Computed values

Formula, Case, Functional, Remark, d(O–Ru) [angstrom], O–Si(surf) bond length [angstrom], Height above the topmost non-hydrogen atom of the adsorbate-free surface [angstrom]
"Si0.5Ge0.5(100) with Si–OH and Ge–H on every dimer, alternating sides along the dimer row", "O atom (bonded to Ru, and to Si of the surface; one of 2 alike) of intact adsorbed RuO4, adsorbed at a surface density of 0.82 × 10¹⁴ per cm²", r²SCAN+rVV10, "one random arrangement of the alloy; at best metastable, as a reacted form is lower; a bond of the surface opens", 1.89, 1.75, 0.6